Computed values

| Compound | Symmetry | Case | Functional | DOS within ~0.2 eV of E_F [states/eV per atom] |
|---|---|---|---|---|
| B27-TiB | - | (001)-oriented surface, 6.8 Å thick film | DFT-PBEsol | 0.804 |
| Ru₂NbTi | P4/mmm | (110)-oriented surface, 6.5 Å thick film | DFT (LDA) | 0.781 |